When FeGa2 [P4_2/mmc] is calculated with r2SCAN meta-GGA, the calculated bandgap energy is 0.00 eV.
We ran HSE06 hybrid DFT on Cu3(OH)2F4 [P2_1/c] and found that its calculated bandgap energy is 4.04 eV.
When CsLiMg2Bi2 [P4/nmm] is calculated with HSEsol, the calculated bandgap energy is 1.22 eV.
We ran HSE06 hybrid DFT on MgAl2H8 (magnesium alanate) [P2] and found that its calculated bandgap energy is 4.70 eV.
We ran r2SCAN meta-GGA on Ca2Ag3Al14 [R3m] and found that its calculated bandgap energy is 0.00 eV.
We ran r2SCAN meta-GGA on TaW2GeC [Cmcm] and found that its calculated bandgap energy is 0.00 eV.
We ran HSE06 hybrid DFT on Cs2RbP7 [Cm] and found that its calculated bandgap energy is 2.85 eV.
We ran DFT (PBE) on NaMnSe2 [I-42d] and found that its calculated bandgap energy is 0.00 eV.
When CoPd2AuSn4 [P2/m] is calculated with r2SCAN meta-GGA, the calculated bandgap energy is 0.00 eV.
When RbAlO2 (rubidium aluminate) [Fd-3m] is calculated with HSE06 hybrid DFT, the calculated bandgap energy is 5.09 eV.
When Zr2Ir6B [Fm-3m] is calculated with DFT (PBEsol), the calculated bandgap energy is 0.00 eV.
When Tl4InAs3 [Pc] is calculated with HSE06 hybrid DFT, the calculated bandgap energy is 0.00 eV.
When AgCuI2 [I-42d] is calculated with HSE06 hybrid DFT, the calculated bandgap energy is 2.43 eV.
When LiBC4N4 (lithium tetracyanoborate) [P-43m] is calculated with HSE06 hybrid DFT, the calculated bandgap energy is 8.09 eV.
When MgCoGa2 [P21/c] is calculated with r²SCAN+rVV10, the calculated bandgap energy is 0.00 eV.
We ran r2SCAN meta-GGA on CuBe2F6 [C2/c] and found that its calculated bandgap energy is 1.90 eV.